Simulation summary

- Fe2RbTe3 [#63], neutral rubidium vacancy defect, supercell of 24 atoms: DFT-PBEsol mean outward displacement of first-shell atoms from the defect site -0.005 angstrom, largest host-atom relaxation distance 0.115 angstrom
- ZnPd14Sc [#123], neutral palladium vacancy defect (site 4 of 5), supercell of 32 atoms: DFT-r2SCAN mean outward displacement of first-shell atoms from the defect site -0.054 angstrom, largest host-atom relaxation distance 0.119 angstrom
- TaHf2Se3Te3 [#156], neutral tantalum on the hafnium site (next to 6 Te), supercell of 36 atoms: r²SCAN+D3(BJ) mean outward displacement of first-shell atoms from the defect site -0.042 angstrom, largest host-atom relaxation distance 0.044 angstrom
- ordered Ge0.25Si0.75 [#6], neutral silicon vacancy defect (site 10 of 12), supercell of 32 atoms: DFT-PBEsol mean outward displacement of first-shell atoms from the defect site -0.117 angstrom, largest host-atom relaxation distance 0.419 angstrom